Computed values

Crystal & Symmetry & Case & Functional & Remark & Result & experimental value \\
\hline
Ca$_2$ZrHfO$_6$ & No. 99 & - & PBE & doubtful & direction-averaged hole mass m$_h$ (harmonic mean) 1.655 m0 & - \\
Mg2GeZn2O5 & R3m & on the lattice of Mg2CdZn2O5 & PBE & - & direction-averaged hole mass m$_h$ (harmonic mean) 3.841 m0 & - \\
GaB2P3 & I-4m2 & - & PBE & - & direction-averaged hole mass m$_h$ (harmonic mean) 0.261 m0 & - \\
CaPbTi$_2$O$_6$ & No. 25 & - & PBE+U & doubtful & direction-averaged hole mass m$_h$ (harmonic mean) 1.380 m0 & - \\
ScNaF$_4$ & No. 166 & uniaxially strained by +1.6% along [0001] & PBEsol & doubtful & direction-averaged hole mass m$_h$ (harmonic mean) 2.658 m0 & - \\
Cs2LiIrC6N6 & Fm-3m & +2.4% biaxial strain in the (001) plane & mBJ & doubtful & direction-averaged hole mass m$_h$ (harmonic mean) 2.496 m0 & - \\
Mg$_2$Zn$_3$O$_5$ & No. 44 & +1% isotropic strain within the (001) plane & r2SCAN & doubtful & direction-averaged hole mass m$_h$ (harmonic mean) 1.322 m0 & - \\
ilmenite-type MgSnO3 & R-3 & at 2.5 GPa & PBE+D3 & - & direction-averaged hole mass m$_h$ (harmonic mean) 2.044 m0 & - \\
titanium orthosilicate (TiSiO$_4$) & No. 30 & - & RPBE & - & direction-averaged hole mass m$_h$ (harmonic mean) 1.521 m0 & - \\
CdSnO3 & C2/m & -3.6% biaxial strain in the (001) plane & PBEsol & doubtful & direction-averaged hole mass m$_h$ (harmonic mean) 1.800 m0 & - \\
LaLuAl$_2$O$_6$ & No. 121 & +1% isotropic strain within the (001) plane & r2SCAN & - & direction-averaged hole mass m$_h$ (harmonic mean) 1.214 m0; energy difference ΔE with respect to the unstrained lattice 2.177 meV atom⁻¹; mean in-plane normal stress in the tension-positive convention 3.287 GPa & - \\
matlockite (PbFCl) & - & 2 GPa & PBEsol & doubtful & direction-averaged hole mass m$_h$ (harmonic mean) 0.892 m0 & - \\
cubic gallium nitride & - & +1% isotropic strain within the (110) plane & LDA & - & direction-averaged hole mass m$_h$ (harmonic mean) 0.348 m0; energy difference ΔE with respect to the unstrained lattice 2.762 meV atom⁻¹; mean in-plane normal stress in the tension-positive convention 4.230 GPa & unstrained GaN (hexagonal, P63mc): hole mass 0.8 m_e (300 K) \\
lanthanum yttrium oxide (LaYO$_3$) & No. 164 & -0.8% isotropic strain within the (0001) plane & LDA & - & direction-averaged hole mass m$_h$ (harmonic mean) 6.918 m0; energy difference ΔE with respect to the unstrained lattice 1.534 meV atom⁻¹; mean in-plane normal stress in the tension-positive convention -2.228 GPa & - \\
PbSnTi$_2$O$_6$ & No. 123 & - & PBEsol & - & direction-averaged hole mass m$_h$ (harmonic mean) 0.391 m0 & - \\
Cu$_2$InAlO$_4$ & No. 44 & - & PBE & doubtful & direction-averaged hole mass m$_h$ (harmonic mean) 3.250 m0 & - \\